Within LDA, LuTi2AlGa3 intermetallic [Fmm2] is found to have a density of states within about 0.4 eV of the Fermi energy of 0.838 states/eV per atom.
Within BEEF-vdW, TaMo3Se7Te [P3m1] (at 4.5 GPa) is found to have a density of states within about 0.4 eV of the Fermi energy of 0.259 states/eV per atom.
hafnium molybdenum germanide (HfMoGe) [Pnma] (under uniaxial strain of +1.5% in the [010] direction) was studied in r2SCAN+D3(BJ), where its density of states within about 0.4 eV of the Fermi energy equals 0.407 states/eV per atom, its energy difference ΔE with respect to the unstrained lattice equals 1.661 meV/atom and its axial stress under uniaxial loading (tensile positive) equals 2.182 GPa.
Within r²SCAN, Hf3Rh6Zn2Ga intermetallic [Immm] (pressure: 5 GPa) is found to have a density of states within about 0.4 eV of the Fermi energy of 0.422 states/eV per atom.